Compound  Symmetry  System  Theory  Surface energy [J/m2]
tetragonal B2Mo5P  I4/mcm, tetragonal  (101)-oriented surface, half a layer of P termination above Mo  DFT-r2SCAN  2.90
Co2Si-type GeNi2  -  (100)-oriented surface, Ni termination above Ni and Ge  DFT-r2SCAN  1.37
monoclinic Hf3N4  C2/m, monoclinic  (100)-oriented surface, half a layer of Hf termination above N  DFT-r2SCAN  1.92
monoclinic CdMg5O6  C2/m, monoclinic  (10-1)-oriented surface, O termination above Mg5CdO4  DFT-r2SCAN  0.96
orthorhombic Sn2Te3  Pnma, orthorhombic  (102)-oriented surface, Sn termination above Te  r2SCAN+rVV10  0.26
orthorhombic Hg4S3Te  Pmn21, orthorhombic  (110)-oriented surface, HgS termination above Hg  r2SCAN+rVV10  0.27
rhombohedral CrN2Sc  R-3m, rhombohedral  (10-11)-oriented surface, half a layer of Cr termination above N  DFT-r2SCAN  2.55
orthorhombic BaCaSi  Pnma, orthorhombic  (101)-oriented surface, Ba termination above Si, Ba and Ca  DFT-r2SCAN  0.59
tetragonal AgF4Na  I4/mcm, tetragonal  (100)-oriented surface, 2 F termination above NaAg  DFT-r2SCAN  0.30
monoclinic Hf2N3Ti2  C2/m, monoclinic  (31-1)-oriented surface, Ti termination above Hf2N3  DFT-r2SCAN  1.70
cubic AgMg2Sc  F-43m, cubic  (110)-oriented surface, AgMg2Sc termination above AgMg2Sc  DFT-r2SCAN  1.05
A15 PdV3  -  (100)-oriented surface, half a layer of V termination above V2Pd  DFT-r2SCAN  2.70
monoclinic C6H8CdI2N4  C2/c, monoclinic  (201)-oriented surface, H termination above H (out of NH), C, C, half a layer of I, C, N (out of NH), H and N  r2SCAN+rVV10  0.14
α-BaO8P2Sn  -  (001)-oriented surface, half a layer of Ba termination above O  DFT-r2SCAN  0.82
orthorhombic Ag2CdGeS4  Pna21, orthorhombic  (210)-oriented surface, Ag termination above AgS  DFT-r2SCAN  0.27
monoclinic GeSnSr2Te4  P2/m, monoclinic  (111)-oriented surface, GeSnSr2Te4 termination above GeSnSr2Te4  r2SCAN+rVV10  0.34